| compound | space group | functional | remark | net moment [μB per atom] |
|---|---|---|---|---|
| As4La3 | P2/c | r²SCAN+rVV10 | - | 0.0 |
| B2LaNi2Rh5 | Cmmm | PBEsol | the magnetic order is undecided | 0.0 |
| O2RbSc | I-42d | r²SCAN+rVV10 | - | 0.0 |
| LaRhS3 | Pnma | r2SCAN | - | 0.0 |
| pekovite (B2O8Si2Sr) | - | r2SCAN | - | 0.0 |
| Rh2RuTe6 | Pnnm | r²SCAN+rVV10 | - | 0.0 |
| Al6B | Cmcm | r2SCAN | - | 0.0 |
| AuCa4Sb3 | C2/c | r2SCAN | - | 0.0 |
| N3TaTi | Cmcm | r2SCAN | - | 0.0 |
| Mn2NiS4 | Fd-3m | r2SCAN | - | 0.9 |
| FeCrO3 | R-3 | r²SCAN+U | - | 0.6 |
| TbFeO3 | Pnma | r2SCAN | 4f moments left out | 0.0 |
| Si2BAs | I-42d | r2SCAN | - | 0.0 |
| GaRuO4 | P2/c | r2SCAN | - | 0.0 |
| HgSbSe | R-3m | r²SCAN+rVV10 | - | 0.0 |
| Ruddlesden-Popper O4Sr2Ti | - | PBE0 | - | 0.0 |
| AlRu3Sb4 | R-3m | r²SCAN+rVV10 | - | 0.0 |
| AuF6HfIn | P-1 | r2SCAN | - | 0.0 |
| MoO5Zn2 | P-1 | r2SCAN | - | 0.0 |
| F2NTa | Pnma | r²SCAN+rVV10 | - | 0.0 |
| Cu2PtSi | P4/nmm | r2SCAN | - | 0.0 |
| Al3GeMn | R-3m | r2SCAN | - | 0.0 |
| B2CO5 | Cmc21 | r2SCAN | - | 0.0 |
| Mo2O7W | P21/c | r²SCAN+rVV10 | the magnetic order is undecided | 0.0 |